At the r²SCAN+U level, Al2RuVO6 [R3, #146] shows a computed band gap of 0.00 eV.
According to HSE06, thallium triborate [P212121, #19] has a computed band gap of 5.16 eV.
At the r2SCAN level, Hf6Ge [P21/c, #14] shows a computed band gap of 0.00 eV.
According to r²SCAN+rVV10, PdScAlTe5 [P3m1, #156] has a computed band gap of 0.00 eV.
According to HSE06, AlTiTaO6 [P21212, #18] has a computed band gap of 4.21 eV.
At the r²SCAN+U level, Zn2CoF6 [R-3m, #166] shows a computed band gap of 3.33 eV.
At the r2SCAN level, Ti4FeC5 [I4/m] shows a computed band gap of 0.00 eV.
At the r2SCAN level, LuGa3O6 [C2/c, #15] shows a computed band gap of 3.71 eV.
According to r²SCAN+rVV10, SrAg2F4 [R-3m] has a computed band gap of 1.60 eV.
At the r²SCAN+rVV10 level, (AsF3)(BF3) [P-1] shows a computed band gap of 6.38 eV.
According to r²SCAN+rVV10, BiNbO3 [P21/c, #14] has a computed band gap of 0.00 eV.
At the r2SCAN level, SrW5Ge3 [Pmma, #51] shows a computed band gap of 0.00 eV.
According to GW (G0W0@r²SCAN), Rb2W2O3(O2)4·3H2O [P-1, #2] has a computed band gap of 6.26 eV.
At the HSEsol level, (NO2)Zr4(NO3)(PO4)(SO4)F11 [P1] shows a computed band gap of 4.41 eV.
In the lab, V2O5 (Pmmn) shows a band gap of 2.17 eV (n-type, bulk oxide). At the GW (G0W0@r²SCAN) level, vanadium(V) oxide [F-43m, #216] shows a computed band gap of 1.65 eV.
According to HSE06, Ni(SH)Br [Pmn21] has a computed band gap of 2.51 eV.
In the lab, Tl2SnS3 (C2/m) shows a band gap of 1.44 eV (indirect). According to DD-RSH-CAM with spin-orbit coupling, Tl2SnS3 [Pnma, #62] has a computed band gap of 1.64 eV.
At the r2SCAN level, MgGa2GeO6 [C2/c, #15] shows a computed band gap of 3.03 eV.
At the HSE06 level, Al2VO4 [Imma, #74] shows a computed band gap of 2.49 eV.
At the r2SCAN level, ordered Ba0.5Ca0.5S [R-3m, #166] shows a computed band gap of 2.49 eV.
At the HSE06 with spin-orbit coupling level, PoTeSe [P3m1] shows a computed band gap of 0.00 eV.
According to r²SCAN+U, Ni2Al2O5 [P-3, #147] has a computed band gap of 3.84 eV.
At the r²SCAN+U+rVV10 level, GaNbO2F4 [Pc] (no spin) shows a computed band gap of 3.92 eV.
According to r²SCAN+rVV10, SrYAgTe3 [Pnma, #62] has a computed band gap of 1.10 eV.